Simulation summary

formula; symmetry; system; theory; remark; τ_true at shear strain γ = 21.9% [GPa]; τ_true at shear strain γ = 22.8% [GPa]; τ_true at shear strain γ = 24.5% [GPa]
aluminum nitride; P6_3mc, #186; ordered Ca-for-Al substitution (1 per 8 Al sites), wurtzite structure, neutral Al7CaN8 cell of symmetry Cm, in shear on (10-10) along [-12-10], other stresses relaxed; PBEsol; "the structure may change to another form before the highest stress; the cell distorts with no load, and only one orientation of that was followed"; 9.99; 9.36; 2.22